Calculated properties

GeHf2O8Si (C2/m) by LAK → harmonic average of the effective mass of holes over crystal directions 1.765 m_0
Li2CaSiO4 (lithium calcium orthosilicate) (I-42m), at p = 2.5 GPa by GGA-PBE → harmonic average of the effective mass of holes over crystal directions 1.984 m_0
SiBr4 (silicon(IV) bromide) (P21/c), uniaxial strain ∥ [001]: +1.5%, transverse dimensions constant by r²SCAN+D3(BJ) → harmonic average of the effective mass of holes over crystal directions 2.370 m_0
Cd2ZnSeTe2 (Imm2), +3% biaxial strain in the (100) plane, other dimensions held by GGA-PBE (remark: doubtful: the gap is so narrow that the bands may be inverted) → harmonic average of the effective mass of holes over crystal directions 0.075 m_0
alpha-TiNBr (Pmmn), -0.75% biaxial strain in the (001) plane by LDA (remark: doubtful) → harmonic average of the effective mass of holes over crystal directions 0.260 m_0
CdHg2S5Zn2 (Imm2), +1.5% biaxial (010) strain at constant perpendicular cell length by GGA-PBE → harmonic average of the effective mass of holes over crystal directions 0.199 m_0, energy relative to the unstrained structure 3.696 meV/atom, average in-plane normal stress (+ tensile, − compressive) 1.780 GPa
Ga2InLuO6 (R3), +1.6% biaxial (0001) strain at constant perpendicular cell length by GGA-PBEsol (remark: doubtful) → harmonic average of the effective mass of holes over crystal directions 2.671 m_0
WMoO4 (P-6m2) by r²SCAN+rVV10 → harmonic average of the effective mass of holes over crystal directions 0.489 m_0, VRH shear modulus G 66.28 GPa, VRH Young's modulus 167.4 GPa, second-order elastic constant C11 538.7 GPa, second-order elastic constant C12 190.4 GPa